optPBE-vdW predicts that YLuHgO2 (I4mm) has a volume of 18.4 Å³ per atom.
r2SCAN+D3(BJ) predicts that AlBr2I (P-1) (pressure: 2 GPa) has a volume of 31.1 Å³ per atom.
PET-MAD-S 1.6 (machine-learned potential) gives NiPtB2 (I-4m2) (pressure: 4.5 GPa) a volume of 12.2 Å³ per atom.
PBEsol+SOC gives ScZr3N4 (Pm-3m) a volume of 11.6 Å³ per atom.